At the optB88-vdW//rev-vdW-DF2 level, ZnCl₂ on Zn-precovered Rh(111) (11.9 Zn/nm²) (slab cell with a surface area of 1.01 nm²) (remark: the same calculation in rev-vdW-DF2 missed its lab check on clean surfaces; the surface itself rearranges; an adsorbed state may be short-lived) shows an E_ads (negative if bound) of -2.95 eV.
At the optB88-vdW//rev-vdW-DF2 level, adsorbed CO₂ on Ru(101̄1) (remark: the same calculation in rev-vdW-DF2 missed its lab check) shows an E_ads (negative if bound) of -0.79 eV and a formation energy E_f with respect to gaseous H₂O, CH₄ and H₂ of 1.08 eV.
At the RPBE-D3//r2SCAN+rVV10 level, WCl5 adsorbed on Si(100)-(2×1), with one F on each dimer atom (coverage 0.85 per nm², intact) (remark: not checked against measurements) shows an adsorption energy E_ads (negative = exothermic) of -0.31 eV.
At the r2SCAN+rVV10//rev-vdW-DF2 level, SiF₄ on the Ru/Si-terminated CsCl-type RuSi(110) surface (remark: the same calculation in rev-vdW-DF2 missed its lab check) shows an E_ads (negative if bound) of -0.27 eV and a formation energy E_f with respect to gaseous HF, SiH₄ and H₂ of -5.81 eV.